Formula & System & Functional & Remark & Result \\
\hline
lattice diffusion of Pd in fcc Cu & - & PBEsol & the same calculation in r2SCAN missed its lab check & substitutional Pd energy relative to the most stable Pd site there 0.00 eV; energy of the Pd_Cu–v_Cu pair above the most favourable Pd configuration there 1.23 eV \\
α-aluminium oxide & Re on the Al site (Re_Al), net magnetization 2 μB (q = +2), 3 μB (q = +1) & r2SCAN & such barriers missed their lab check, and real ones can be far lower & height of the crossing point above the initial-state minimum in the configuration coordinate diagram, hole capture at q = +1 0.03 eV; non-radiative hole-capture barrier by Marcus theory, starting from charge state +1 0.02 eV \\